DFT results

crystal, symmetry, functional, result
C5H8N4O6, "P-1, triclinic", r2SCAN+rVV10, effective mass of holes at an angle of 18° to [101] 3.3 m_e; effective mass of holes at an angle of 18° to [1−1−1] 7.6 m_e; hole mass 17° off the (010) normal 16 m_e
(P3N5H5Cl4)(P2O2NCl4), P-1, r2SCAN+rVV10, effective mass of holes at an angle of 5° to [1−1−1] 36 m_e
Al2BaTe2Se2, "Cccm, orthorhombic", r2SCAN+rVV10, "b-axis hole effective mass 0.35 m_e; a-axis hole mass m_h,a 1.0 m_e; hole effective mass along c 7.7 m_e"
Tl2BaZnF6, R-3, r2SCAN meta-GGA, hole effective mass m_h* in the (001) plane 7.3 m_e; hole effective mass along c 2.3 m_e
Tl2IF5, "P-1, triclinic", r2SCAN+rVV10, hole effective mass m_h* at 6° from [100] 0.51 m_e; hole effective mass m_h* at 7° from [010] 1.6 m_e; effective mass of holes at 8° to the ab-plane normal 13 m_e
BiGaO3, R-3, r2SCAN+rVV10, hole effective mass m_h* in the (001) plane 1.5 m_e; hole effective mass along c 2.5 m_e
Ga2MnAc3O9, "C2/m, monoclinic", r2SCAN+U, hole effective mass m_h* at 18° from [100] 0.50 m_e; effective mass of holes at 18° to the ab-plane normal 1.9 m_e; b-axis hole effective mass 2.3 m_e
Mn3TeO6, "R-3, rhombohedral", r2SCAN+U, hole effective mass m_h* in the (001) plane 5.8 m_e; hole effective mass along c 6.5 m_e